First-principles data

LaScSe3 (Pnma) by an optimally tuned hybrid (PBE-based) → tuned amount of Fock exchange in the short range 32.2 %, ⟨r²⟩ − ⟨r⟩² of the Wannier function used for tuning 2.68 Å²